Calculated properties

Task: estimate the HSE result for a Ca(Ga)-In(Ga) pair in wurtzite gallium nitride (space group No. 186) (charge +1, spin 1, about Cs symmetry, nucleus: Ga with 4 N at 1.92 to 1.96 Å, 1.96 Å from the atom with the most spin, mean of 2 alike) (remark: the isotropic part lacks core polarization).
Answer: ⁶⁹Ga A-tensor eigenvalue of least magnitude -47.8 MHz, intermediate-magnitude principal value of the ⁶⁹Ga hyperfine tensor -49.8 MHz and principal value of A(⁶⁹Ga) with the greatest magnitude -50.9 MHz

Q: What does r2SCAN on r2SCAN+rVV10 geometries give for HfS2 (P-3m1) with 5.56% of the S sites occupied by N (1.7×10²¹ cm⁻³) (bulk layered crystal, periodic array of neutral dopants, at the undoped r2SCAN+rVV10 lattice, no spin-orbit coupling) (remark: the same calculation in HSE06 missed its lab check)?
A: The hole Drude effective mass is 1.02 m_e and the Drude plasma frequency is 1.49 eV.